Computed values

At the DFT-r2SCAN level, the (10-1) surface of NaCuO2 in C2/m shows a surface energy γ of 0.3 J/m^2.

According to DFT-r2SCAN, a (010)-oriented SrIr₂In₅ surface in Immm, orthorhombic has a surface energy γ of 0.8 J/m^2.